We ran HSE12 on MgCdY$_{6}$In$_{4}$ in P4/mmm and found that its density of states within about 0.4 eV of the Fermi level is 0.425 states/eV per atom.
When TiAu$_{4}$ in I4/m is calculated with EAM (force field), the volume is 17.4 Å³ per atom.
We ran r2SCAN+D3(BJ) on CS2 in Pbcn (remark: doubtful) and found that its mean electron mass is 1.36 electron masses.
We ran EAM (force field) on Ag$_{3}$Cu$_{4}$ in I4/mmm (-2% biaxial strain in the (001) plane) (remark: doubtful: it relaxed to a cell whose proportions differ from the given one's by over 8%) and found that its volume is 14.0 Å³ per atom.
When TiIr4Cu in F-43m is calculated with PBEsol, the bulk modulus is 261 GPa.
When vanadium tetraphosphide in C2/c (+0.5% biaxial strain in the (100) plane) is calculated with PBEsol, the volume is 15.4 Å³ per atom.
When Nb$_{3}$B$_{2}$ in P4/mbm (-1.2% biaxial strain in the (001) plane) is calculated with r2SCAN, the density of states within about 0.2 eV of the Fermi level is 0.251 states/eV per atom, the energy relative to the unstrained cell is 6.491 meV/atom and the mean in-plane stress, positive in tension is -6.814 GPa.
We ran HSE06 on Fe$_{6}$O in P-31m and found that its energy of formation is -0.26 eV per atom.
When HfPt$_{2}$S$_{6}$ in C2/m is calculated with PBEsol (remark: doubtful: it includes the strain energy of another functional's geometry), the energy of formation is -0.76 eV per atom.
We ran LDA on LiScSn2O6 in R3 and found that its calculated band gap is 2.61 eV.
When Co$_{4}$InSn$_{2}$Sb in I4/mmm is calculated with HSE06, the density of states within about 0.2 eV of the Fermi level is 0.340 states/eV per atom.
We ran HSE06 on K$_{2}$GaH$_{5}$ in P4/mmm and found that its bulk modulus is 21 GPa.